DFT results

Q: What does optB88-vdW//rev-vdW-DF2 give for the reaction TaH* → Ta* + H* on Si-terminated TaSi2(10-12) (remark: the same calculation in rev-vdW-DF2 missed its lab check; the surface itself rearranges)?
A: The activation barrier relative to the adsorbed reactant is 0.53 eV.

Q: What does CCSD(T)//PBE0-D3(BJ) give for the gas-phase reaction Nb(SiH3)F4 → NbF4 + SiH3 (remark: not checked against measurements)?
A: The bond dissociation enthalpy at 298 K is 176.8 kJ/mol.

Task: estimate the ωB97X-D3(BJ) result for gaseous AlMe3(PH3) (name: trimethyl(phosphine)aluminium).
Answer: q_Hirshfeld(Al) 0.41 e, Hirshfeld charge q(CH3) of each methyl ligand -0.23 e and Hirshfeld partial charge on the phosphine ligand 0.28 e

Q: What does r²SCAN+rVV10 give for a free-standing (-111) film of 3 cation layers cut from monoclinic (P21/c) Hf0.5Zr0.5O2 (Hf and Zr in alternate planes, bare) (remark: not checked against measurements)?
A: The γ_surf (mean of both faces) is 1.43 J/m2, the energy measured from that of the bulk P21/c monoclinic structure is 652.5 meV per cation and the absolute difference in E_vac between the top and bottom surfaces is 0.01 eV.